Computed values

Formula; Theory; Remark; Result
Pd3In on amorphous SiO2; r²SCAN with HSE06 band edges; "a learned potential made the glass; doubtful"; Schottky barrier height for holes 4.74 eV
a-Y₀.₆Ge₀.₄O₁.₇/GaN heterojunction; r²SCAN with hybrid band edges; a learned potential made the glass; valence-edge offset (barrier for holes from GaN into Y₀.₆Ge₀.₄O₁.₇) 1.30 eV
BeFe on amorphous SiO2; r²SCAN with HSE06 band edges; "a learned potential made the glass; doubtful"; Schottky barrier height for holes 5.32 eV
V₂AlC (0001) [P6₃/mmc]/PbS (100) [Fm3̄m] contact; r²SCAN+rVV10 with HSE06 band edges; this method failed a lab check: a barrier's change between two metals on one substrate; Schottky barrier height for holes 0.164 eV